Simulation summary

With r2SCAN, we obtain for Pca2₁ Hf0.5Zr0.5O2 with 6.25% La on cation sites, compensated by vacancies on 1.56% of O sites ((001) film at +2% biaxial strain, one quasi-random Hf15Zr15La2O63 cell) (remark: not checked against measurements) a mean static relative permittivity at constant strain of 27.7, a clamped out-of-plane dielectric constant of the film (static) of 29.2, a one third of the trace of the optical dielectric tensor of 4.80, a κ along the long axis a (static, fixed strain) of 22.8, an ε22(0), electronic plus ionic, at fixed strain of 31.2 and a clamped static relative permittivity along the polar axis c of 29.2.

Calculations on P21/c-phase ZrO2 with 3.12% of cation sites Al, 3.12% of cation sites Gd and 1.56% of O sites vacant to compensate charge (stress-free, one quasi-random Zr30AlGdO63 cell) with LDA yield a mean static relative permittivity at constant strain of 19.5, a smallest principal static relative permittivity, strain-clamped of 16.4, a median principal value of the static relative permittivity tensor, constant strain of 20.4 and an ε_max^S (static, largest principal value) of 21.6.

With r2SCAN+rVV10 with PBEsol's Born charges and ε∞, we obtain for SrTiO3 crystallized in a perovskite lattice ((001) film at -2% biaxial strain, space group I4cm, pseudocubic axes a ≤ b, single domain at 0 K and fixed strain) (remark: this method missed its lab check; the cell is polar, so this may be a frozen ferroelectric's response; omits the quantum motion that keeps real SrTiO3 non-polar) a ⟨εs⟩ of 88.6, an out-of-plane static dielectric constant of 56.7, a static εr (E ∥ a) of 105, a zero-frequency dielectric constant for E ∥ b of 105 and a static k value in the c direction of 56.7.

Calculations on monoclinic P21/c ZrO2 co-doped with Sc (12.5%) and Ta (12.5%) on the cation sublattice (stress-free, one quasi-random Zr24Sc4Ta4O64 cell) with r2SCAN+rVV10 yield a mean static relative permittivity at constant strain of 20.2, a smallest principal static relative permittivity, strain-clamped of 16.3, a median principal value of the static relative permittivity tensor, constant strain of 21.3 and an ε_max^S (static, largest principal value) of 23.1.

With r2SCAN, we obtain for Co-doped tetragonal (P42/nmc) Hf0.5Zr0.5O2 with Co on 6.25% of cation sites and compensating vacancies on 3.12% of O sites (stress-free, one quasi-random Hf15Zr15Co2O62 cell) (remark: the same calculation in r2SCAN+rVV10 missed its lab check; the tetragonal cell is distorted, and is tetragonal only on average) a mean static relative permittivity at constant strain of 43.6, a smallest principal static relative permittivity, strain-clamped of 20.2, a median principal value of the static relative permittivity tensor, constant strain of 38.5 and an ε_max^S (static, largest principal value) of 72.1.

With PBEsol, we obtain for monoclinic (P21/c) Hf0.5Zr0.5O2 with Gd on 12.5% of the cation sites and Ta on 12.5% of the cation sites (stress-free, one quasi-random Hf12Zr12Gd4Ta4O64 cell) a mean static relative permittivity at constant strain of 20.6, a smallest principal static relative permittivity, strain-clamped of 16.5, a median principal value of the static relative permittivity tensor, constant strain of 21.5 and an ε_max^S (static, largest principal value) of 23.7.

With LDA, we obtain for Pca2₁ HfO2 with 3.12% Sr on cation sites, compensated by vacancies on 1.56% of O sites ((001) film at -2% biaxial strain, one quasi-random Hf31SrO63 cell) (remark: not checked against measurements) a mean static relative permittivity at constant strain of 20.0, a clamped out-of-plane dielectric constant of the film (static) of 21.1, a one third of the trace of the optical dielectric tensor of 5.12, a κ along the long axis a (static, fixed strain) of 17.9, an ε22(0), electronic plus ionic, at fixed strain of 20.9 and a clamped static relative permittivity along the polar axis c of 21.1.

Calculations on t-phase (P42/nmc) ZrO2 with Al and Gd dopants on 6.25% and 6.25% of the cation sites and compensating vacancies on 3.12% of the O sublattice (stress-free, one quasi-random Zr28Al2Gd2O62 cell) with r2SCAN+rVV10 (remark: this method missed its lab check) yield a mean static relative permittivity at constant strain of 32.7, a smallest principal static relative permittivity, strain-clamped of 28.3, a median principal value of the static relative permittivity tensor, constant strain of 30.3 and an ε_max^S (static, largest principal value) of 39.4.

Calculations on tetragonal (P42/nmc) ZrO2 with La on 6.25% of the cation sites, Al on 6.25% of the cation sites and compensating vacancies on 3.12% of the O sites (stress-free, one quasi-random Zr28La2Al2O62 cell) with HSE06 (remark: the same calculation in r2SCAN+rVV10 missed its lab check; the tetragonal cell is distorted, and is tetragonal only on average) yield a mean static relative permittivity at constant strain of 27.6, a smallest principal static relative permittivity, strain-clamped of 23.8, a median principal value of the static relative permittivity tensor, constant strain of 29.1 and an ε_max^S (static, largest principal value) of 29.9.

Calculations on monoclinic (P21/c) Hf0.25Zr0.75O2 with Ge on 6.25% of the cation sites (stress-free, one quasi-random Zr23Hf7Ge2O64 cell) with r2SCAN+rVV10 yield a mean static relative permittivity at constant strain of 19.2, a smallest principal static relative permittivity, strain-clamped of 16.2, a median principal value of the static relative permittivity tensor, constant strain of 19.7 and an ε_max^S (static, largest principal value) of 21.7.

With LDA, we obtain for ZrO2, tetragonal, S.G. P42/nmc, 6.25% of cation sites occupied by Ti (clamped to the polar phase's (001) plane at 0% biaxial strain, in its own lowest orientation, one quasi-random Zr30Ti2O64 cell) (remark: the same calculation in r2SCAN+rVV10 missed its lab check) a mean static relative permittivity at constant strain of 46.7, an ε⊥ at constant strain (4-fold axis in-plane) of 61.8, a smallest principal static relative permittivity, strain-clamped of 20.0, a median principal value of the static relative permittivity tensor, constant strain of 50.2 and an ε_max^S (static, largest principal value) of 69.9.

With LDA, we obtain for monoclinic (P21/c) Hf0.5Zr0.5O2 with Mg on 3.12% of the cation sites and compensating vacancies on 1.56% of the O sites (clamped to the polar phase's (111) plane at +1% biaxial strain, in its own lowest orientation, one quasi-random Zr16Hf15MgO63 cell) (remark: not checked against measurements) a mean static relative permittivity at constant strain of 19.3, a static permittivity normal to the film at fixed strain, with its long axis at about 55° to the film's normal, its twofold axis at about 55° to the film's normal and the normal within its obtuse angle of 20.6, a one third of the trace of the optical dielectric tensor of 5.26, a smallest principal static relative permittivity, strain-clamped of 17.1, a median principal value of the static relative permittivity tensor, constant strain of 19.7 and an ε_max^S (static, largest principal value) of 21.1.

Calculations on Pca2₁ ZrO2 with 6.25% Ba on cation sites, compensated by vacancies on 3.12% of O sites ((001) film at -2% biaxial strain, one quasi-random Zr30Ba2O62 cell) with PBEsol (remark: not checked against measurements) yield a mean static relative permittivity at constant strain of 25.4, a clamped out-of-plane dielectric constant of the film (static) of 29.3, a one third of the trace of the optical dielectric tensor of 5.46, a κ along the long axis a (static, fixed strain) of 21.9, an ε22(0), electronic plus ionic, at fixed strain of 24.9 and a clamped static relative permittivity along the polar axis c of 29.3.

With PBEsol, we obtain for polar orthorhombic Hf0.5Zr0.5O2 with Si substituting for 6.25% of the cations (stress-free, one quasi-random Hf15Zr15Si2O64 cell) a mean static relative permittivity at constant strain of 26.3, a κ along the long axis a (static, fixed strain) of 20.0, an ε22(0), electronic plus ionic, at fixed strain of 29.0 and a clamped static relative permittivity along the polar axis c of 29.8.

Calculations on perovskite-phase SrTiO3 with La occupying 2 of the Sr sites and Ga occupying 2 of the Ti sites in 8 formula units (one quasi-random cell, stress-free, space group Cm, pseudocubic axes a ≤ b ≤ c, single domain at 0 K and fixed strain) with PBEsol (remark: the same calculation in r2SCAN+rVV10 missed its lab check; a very soft mode makes the permittivity uncertain along one axis; functionals disagree over twofold along one direction; functionals disagree on whether it's polar; the cell is polar, so this may be a frozen ferroelectric's response; omits the quantum motion that keeps real SrTiO3 non-polar) yield a ⟨εs⟩ of 286, a static εr (E ∥ a) of 392, a zero-frequency dielectric constant for E ∥ b of 233 and a static k value in the c direction of 233.

Calculations on gadolinium-doped HfO2, monoclinic P21/c polymorph, 6.25% cation-site substitution, 1.56% of O sites vacant as compensation (clamped to the polar phase's (001) plane at +3% biaxial strain, in its own lowest orientation, one quasi-random Hf30Gd2O63 cell) with PBEsol (remark: not checked against measurements) yield a mean static relative permittivity at constant strain of 18.5, a static out-of-plane κ at fixed strain, long and twofold axes in the film plane of 20.3, a one third of the trace of the optical dielectric tensor of 4.86, a smallest principal static relative permittivity, strain-clamped of 16.1, a median principal value of the static relative permittivity tensor, constant strain of 19.1 and an ε_max^S (static, largest principal value) of 20.3.

Calculations on polar o-Hf0.5Zr0.5O2 co-doped on the cation sublattice with Y (6.25%) and Ta (6.25%) ((001) film at 0% biaxial strain, one quasi-random Hf14Zr14Y2Ta2O64 cell) with r2SCAN (remark: not checked against measurements) yield a mean static relative permittivity at constant strain of 24.3, a clamped out-of-plane dielectric constant of the film (static) of 25.2, a one third of the trace of the optical dielectric tensor of 4.88, a κ along the long axis a (static, fixed strain) of 21.0, an ε22(0), electronic plus ionic, at fixed strain of 26.7 and a clamped static relative permittivity along the polar axis c of 25.2.

With LDA, we obtain for BaZrO3 crystallized in a perovskite lattice ((001) film at -2% biaxial strain, space group I4/mcm, pseudocubic axes a ≤ b, single domain at 0 K and fixed strain) (remark: not checked against measurements) a ⟨εs⟩ of 39.7, an out-of-plane static dielectric constant of 54.0, a static εr (E ∥ a) of 32.5, a zero-frequency dielectric constant for E ∥ b of 32.5 and a static k value in the c direction of 54.0.

With LDA, we obtain for Pca2₁ HfO2 with 6.25% Sc on cation sites, compensated by vacancies on 1.56% of O sites ((111) film at +1% biaxial strain, one quasi-random Hf30Sc2O63 cell) (remark: not checked against measurements) a mean static relative permittivity at constant strain of 21.9, a clamped out-of-plane dielectric constant of the film (static) of 21.1, a one third of the trace of the optical dielectric tensor of 5.11, a κ along the long axis a (static, fixed strain) of 19.5, an ε22(0), electronic plus ionic, at fixed strain of 23.7 and a clamped static relative permittivity along the polar axis c of 22.6.

With r2SCAN+rVV10, we obtain for B-doped tetragonal (P42/nmc) HfO2 with B on 12.5% of cation sites and compensating vacancies on 3.12% of O sites (stress-free, one quasi-random Hf28B4O62 cell) (remark: this method missed its lab check; the tetragonal cell is distorted, and is tetragonal only on average; the cell is held, and may deform if free; linear only in small fields) a mean static relative permittivity at constant strain of 34.5, a smallest principal static relative permittivity, strain-clamped of 18.3, a median principal value of the static relative permittivity tensor, constant strain of 27.4 and an ε_max^S (static, largest principal value) of 57.9.

Calculations on ZrO2, tetragonal, S.G. P42/nmc, 12.5% of cation sites occupied by Ce (clamped to the polar phase's (001) plane at +2% biaxial strain, in its own lowest orientation, one quasi-random Zr28Ce4O64 cell) with LDA (remark: the same calculation in r2SCAN+rVV10 missed its lab check; the tetragonal cell is distorted, and is tetragonal only on average) yield a mean static relative permittivity at constant strain of 20.5, an ε⊥ at constant strain (4-fold axis in-plane) of 21.8, a smallest principal static relative permittivity, strain-clamped of 17.1, a median principal value of the static relative permittivity tensor, constant strain of 22.0 and an ε_max^S (static, largest principal value) of 22.3.

Calculations on tetragonal (P42/nmc) HfO2 with Si on 6.25% of the cation sites (clamped to the polar phase's (111) plane at +2% biaxial strain, in its own lowest orientation, one quasi-random Hf30Si2O64 cell) with LDA (remark: the same calculation in r2SCAN+rVV10 missed its lab check; the tetragonal cell is distorted, and is tetragonal only on average) yield a mean static relative permittivity at constant strain of 27.4, a zero-frequency out-of-plane permittivity, strain-clamped, with the fourfold axis roughly 55° from the film normal of 25.6, a smallest principal static relative permittivity, strain-clamped of 21.2, a median principal value of the static relative permittivity tensor, constant strain of 28.3 and an ε_max^S (static, largest principal value) of 32.7.

Calculations on monoclinic (P21/c) Hf0.5Zr0.5O2 with Gd on 6.25% of the cation sites and compensating vacancies on 1.56% of the O sites (clamped to the polar phase's (001) plane at -3% biaxial strain, in its own lowest orientation, one quasi-random Hf15Zr15Gd2O63 cell) with r2SCAN+rVV10 (remark: not checked against measurements) yield a mean static relative permittivity at constant strain of 17.4, a zero-frequency out-of-plane permittivity, strain-clamped, with the long axis along the film normal and an in-plane twofold axis of 15.2, a one third of the trace of the optical dielectric tensor of 4.70, a smallest principal static relative permittivity, strain-clamped of 15.0, a median principal value of the static relative permittivity tensor, constant strain of 18.0 and an ε_max^S (static, largest principal value) of 19.1.

With LDA, we obtain for KTaO3 crystallized in a perovskite lattice ((001) film at +1% biaxial strain, space group Amm2, pseudocubic axes a ≤ b, single domain at 0 K and fixed strain) (remark: the same calculation in r2SCAN+rVV10 missed its lab check; the cell is polar, so this may be a frozen ferroelectric's response; the soft mode is very sensitive to the pseudopotentials) a ⟨εs⟩ of 221, an out-of-plane static dielectric constant of 79.4, a static εr (E ∥ a) of 286, a zero-frequency dielectric constant for E ∥ b of 297 and a static k value in the c direction of 79.4.

Calculations on a rutile (100) TiO2/SiO2 SL (1 and 3 cation planes in turn, stress-free, space group P2/m, the ideal rutile cell's axes, single domain at 0 K and fixed strain) with LDA (remark: the same calculation in r2SCAN+rVV10 missed its lab check; undoped rutile TiO2 comes out much too soft) yield a ⟨εs⟩ of 42.4, an out-of-plane static dielectric constant of 15.4, a static εr (E ∥ a) of 15.4, a zero-frequency dielectric constant for E ∥ b of 16.7 and a static k value in the c direction of 95.1.

With HSE06, we obtain for P21/c-phase HfO2 with 6.25% of cation sites Y, 6.25% of cation sites Gd and 3.12% of O sites vacant to compensate charge (stress-free, one quasi-random Hf28Y2Gd2O62 cell) a mean static relative permittivity at constant strain of 17.0, a smallest principal static relative permittivity, strain-clamped of 14.9, a median principal value of the static relative permittivity tensor, constant strain of 17.3 and an ε_max^S (static, largest principal value) of 18.7.

Calculations on KNbO3 crystallized in a perovskite lattice ((001) film at +2% biaxial strain, space group Amm2, pseudocubic axes a ≤ b, single domain at 0 K and fixed strain) with PBEsol (remark: the same calculation in r2SCAN+rVV10 missed its lab check; the cell is polar, so this may be a frozen ferroelectric's response) yield a ⟨εs⟩ of 47.4, an out-of-plane static dielectric constant of 101, a static εr (E ∥ a) of 20.5, a zero-frequency dielectric constant for E ∥ b of 20.6 and a static k value in the c direction of 101.

With r2SCAN+rVV10 with PBEsol's Born charges and ε∞, we obtain for rutile TiO2 with 2 Y for Ti and 1 O vacancy in 16 formula units (lowest arrangement found, stress-free, space group P1, the ideal rutile cell's axes a ≤ b, single domain at 0 K and fixed strain) (remark: this method missed its lab check; the rutile cell is partly reconstructed; the rutile cell can't hold a distortion that may lower it; the cell is polar, so this may be a frozen ferroelectric's response; undoped rutile TiO2 comes out much too soft) a ⟨εs⟩ of 84.8, a static εr (E ∥ a) of 66.4, a zero-frequency dielectric constant for E ∥ b of 63.6 and a static k value in the c direction of 124.

With HSE06, we obtain for W-substituted orthorhombic Pca2_1 Hf0.5Zr0.5O2 (W on 12.5% of cation sites) compensated by vacancies on 6.25% of cation sites (stress-free, one quasi-random Zr14Hf12W4O64 cell) (remark: the polar phase is strongly distorted) a mean static relative permittivity at constant strain of 27.2, a κ along the long axis a (static, fixed strain) of 23.6, an ε22(0), electronic plus ionic, at fixed strain of 26.1 and a clamped static relative permittivity along the polar axis c of 31.9.

With PBEsol, we obtain for m-Hf0.5Zr0.5O2 (P21/c) (clamped to the polar phase's (101) plane at -3% biaxial strain, in its own lowest orientation, one quasi-random Hf16Zr16O64 cell) (remark: not checked against measurements; the monoclinic phase is strongly distorted) a mean static relative permittivity at constant strain of 24.6, a static permittivity normal to the film (at fixed strain, with its long axis at about 45° to the film's normal, its twofold axis in the film's plane and the normal within its acute angle) of 21.4, a one third of the trace of the optical dielectric tensor of 5.13, a smallest principal static relative permittivity, strain-clamped of 17.4, a median principal value of the static relative permittivity tensor, constant strain of 21.8 and an ε_max^S (static, largest principal value) of 34.6.

Calculations on anatase-type TiO2 containing 1 oxygen vacancy and 2 Ti-site Ga for every 8 formula units (lowest arrangement found, stress-free, space group C2/m, the ideal anatase cell's axes a ≤ b, single domain at 0 K and fixed strain) with PBEsol (remark: the same calculation in r2SCAN+rVV10 missed its lab check; the anatase cell is probably only metastable) yield a ⟨εs⟩ of 26.5, a static εr (E ∥ a) of 24.1, a zero-frequency dielectric constant for E ∥ b of 37.1 and a static k value in the c direction of 18.5.

With PBEsol, we obtain for ferroelectric orthorhombic (Pca2_1) Hf0.5Zr0.5O2 with 3.12% uncompensated oxygen vacancies (per O site) ((001) film at +2% biaxial strain, one quasi-random Hf16Zr16O62 cell) (remark: not checked against measurements) a mean static relative permittivity at constant strain of 26.5, a clamped out-of-plane dielectric constant of the film (static) of 26.2, a one third of the trace of the optical dielectric tensor of 5.83, a κ along the long axis a (static, fixed strain) of 23.3, an ε22(0), electronic plus ionic, at fixed strain of 29.9 and a clamped static relative permittivity along the polar axis c of 26.2.